DFT results

A (11-20) slab of hexagonal Rh2Th (P63/mmc) was studied in r²SCAN, where its specific surface energy equals 1.4 J m-2.

A (331) slab of blue gold (AuIn2) was studied in r2SCAN+rVV10, where its specific surface energy equals 0.9 J m-2.

A (11-20) slab of rhombohedral F3LiPb (R3m) was studied in r²SCAN, where its specific surface energy equals 0.5 J m-2.

The (0001) surface of MoSi2N4 (P63/mmc) was studied in r2SCAN+rVV10, where its specific surface energy equals 0.2 J m-2.

The (01-12) surface of Hf3Cu3Sn3Sb (R3c) was studied in r²SCAN, where its specific surface energy equals 1.2 J m-2.

Within r²SCAN, the (10-12) surface of HfZr2 (P-6m2) is found to have a specific surface energy of 2.0 J m-2.

Within r²SCAN, a (20-1) slab of monoclinic Ba2Pd2Sn (C2/c) is found to have a specific surface energy of 0.6 J m-2.

A (110) slab of half-Heusler HfNiPb (nonmagnetic calculation) was studied in r2SCAN+rVV10, where its specific surface energy equals 2.1 J m-2.

Within r²SCAN, the (001) surface of CuGeP2 (I-42d) is found to have a specific surface energy of 0.8 J m-2.

The (331) surface of Sr2PdAu (Fm-3m) was studied in r²SCAN, where its specific surface energy equals 0.6 J m-2.

The (001) surface of LaTeBr (Pmmn) was studied in r2SCAN+D4, where its specific surface energy equals 0.1 J m-2.

Within r²SCAN, the (001) surface of La4Ru3Al5 (Amm2) is found to have a specific surface energy of 1.2 J m-2.